- OH-terminated α-cristobalite SiO<sub>2</sub>(101) bearing 4.9 single Si–OH groups per square nanometer, Si atom (in a molecule with no bond to the surface; bonded to 3 H and N) of intact adsorbed SiH3(NEt2), coverage 0.61 per nm²: HSE06 ΔSCF on r2SCAN+rVV10 geometries (remark: not checked against measurements) core-level Si 2p3/2 binding-energy shift (relative to Si bonded to 3 H and N in gaseous SiH3(NEt2)) 0.28 eV
- clean (-111) face of HfO<sub>2</sub> in the monoclinic phase, Si atom (in Br3Si; bonded to 3 Br, and to O of the surface) of reacted SiBr4 (split into Br3Si (on Hf and O) and Br (on Hf)), coverage 0.76 per nm²: HSE06 ΔSCF on r2SCAN+rVV10 geometries (remark: not checked against measurements; other products may be lower) Si 2p3/2 BE shift from Si with 4 bonded Br neighbors in SiBr<sub>4</sub> vapor -0.92 eV